DFT results

We ran r²SCAN on a hexagonal sodium phosphide(10-10) slab (12.8 Å thick film) and found that its specific surface energy is 0.91 J/m2.
When Zn substituting for Ni (next to 4 Co, 4 Fe and 4 Ni) in MnFeCo2Ni4 [P4mm] (1 in 16) is calculated with PET-OMat-S (machine-learned potential), the ΔE_sub is 0.04 eV.
We ran vdW-DF3-opt2 on PdCu4In [F-43m, cubic] and found that its DOS within ~0.4 eV of EF is 0.364 states/eV per atom.
We ran r²SCAN on a Nb4VMn5(110) slab [P4/mmm, tetragonal] (6.3 Å thick film) (remark: doubtful) and found that its net magnetization is 0.65 μB per atom.
When Y2CS [P6_3/mmc, hexagonal] is calculated with HSE, the lattice parameter a is 3.700 Å, the c-axis length is 12.87 Å, the theoretical density is 4.829 g/cm^3, the mean nearest-neighbor separation is 2.601 Å and the smallest interatomic separation is 2.518 Å.
We ran GGA-PBEsol on Ba2FeO2F2 [I4/mmm, tetragonal] and found that its DOS within ~0.4 eV of EF is 0.364 states/eV per atom, its spin polarization ratio near the Fermi energy is -76.46 % and its largest single-site spin moment (m_max) is 3.025 μ_B.
We ran MS-B86bl on the point defect Ca_La (site 1 of 3) in La5Ru2Ga [Fmmm, orthorhombic] (1 out of 20) and found that its DOS within ~0.4 eV of EF is 0.851 states/eV per atom.
We ran OFR2 on WMo2CrC4 [Imm2, orthorhombic] (remark: doubtful: it includes the strain energy of another functional's geometry) and found that its formation energy is -0.17 eV atom⁻¹.
We ran SevenNet-0 (machine-learned potential) on a Ga2Ge2O7(010) slab [C2/m, monoclinic] (4.3 Å thick film) and found that its specific surface energy is 1.06 J/m2.
We ran DFT-LDA on a neutral S vacancy (site 3 of 4) in W2CrS4Se2 [P3m1] (36-atom cell) and found that its total spin moment per cell is 0.000 μ_B and its largest single-site spin moment (m_max) is 0.000 μ_B.
When the point defect Mg_Li in lithium peroxide (LiO) [P4_2/mnm, tetragonal] (1 out of 16) is calculated with LAK, the total spin moment per cell is 1 μ_B and the largest single-site spin moment (m_max) is 0.439 μ_B.
We ran vdW-DF2 on Ir4As4TeSe3 [R3, rhombohedral] and found that its formation energy is -0.27 eV atom⁻¹.